Simulation summary

formula, symmetry, functional, remark, formation energy per atom [eV/atom], experimental value
Mg2NiAgSb2, I-4c2, PBE, -, -0.26, -
In3GaAs2Bi2, P-4m2, PBEsol+D3, -, -0.05, -
Mg6N2PSb, P4/mmm, PET-OMat-S (machine-learned potential), -, -0.68, -
Co3RuSi8, Cmmm, BLYP, doubtful: it includes the strain energy of another functional's geometry, -0.09, -
Al8Te2Se3S3, P3m1, PBE, doubtful: it includes the strain energy of another functional's geometry, -0.63, -
NbWFe2Ga4Ge4, I-42m, PBE, not the ground state; doubtful: it includes the strain energy of another functional's geometry, 0.01, -
ZrTiMo2Si4, Pmm2, r2SCAN, -, -0.32, -
YB5C, P4mm, LDA, doubtful: it includes the strain energy of another functional's geometry, -0.19, -
Li4AgInGe2, R-3m, PBE, doubtful: it includes the strain energy of another functional's geometry, -0.24, -
novgorodovaite (CaCH2O3Cl), -, BLYP, doubtful: it includes the strain energy of another functional's geometry, -1.73, -
Cd5S3Se2, Cm, PBEsol, -, -0.61, -
Co3NiGeSi3, Pm, PBEsol, -, -0.54, -
Si5C4Ge, R3m, PBEsol, -, -0.02, -
ErPt2Si2, I4/mmm, PBEsol, -, -1.05, -
BaSrNbZrO6, Pmmm, r2SCAN, -, -3.37, -
Mo4Te7S, Cm, rev-vdW-DF2, -, -0.33, -
B3AlN2As2, P3m1, PET-OMAD-S (machine-learned potential), -, -0.21, -
In3PAsSb, P3m1, PBEsol+D3(BJ), -, -0.06, -
MoReSe4, P-6m2, r2SCAN, doubtful: it includes the strain energy of another functional's geometry, -0.41, -
ErCr6In6, Cmmm, PBE, -, 0.21, -
Ni2PdSn, Fm-3m, PBE, -, -0.17, -
ZrTiSi2O8, P1, PBEsol, doubtful: it includes the strain energy of another functional's geometry, -2.99, -
B2CSe, P3m1, LAK, doubtful: it includes the strain energy of another functional's geometry, 0.28, -
Mg3Cd3S5Se, P3m1, PBEsol, -, -1.01, -
La2Os2Co, Cmce, PBE, -, -0.09, -
B2 CoAl, Pm-3m, LDA, -, -0.68, formation enthalpy -0.572 eV/atom (298 K)
In2PSb, P3m1, RPBE, -, -0.15, -
In3GaTeSe3, P3m1, PET-OMat-S+D3(BJ) (machine-learned potential), -, -0.42, -
Co2Pt3PdSi3, Amm2, MACE-MPA-0 (machine-learned potential), doubtful: it relaxed to a cell whose proportions differ from the given one's by over 8%, -0.46, -
HfZrGe2O8, I-4, PBEsol, doubtful: it includes the strain energy of another functional's geometry, -2.65, -
Pb2ZrSnO6, P4/mmm, LDA, -, -2.11, -
SbBN2, P3m1, rev-vdW-DF2, -, 0.35, -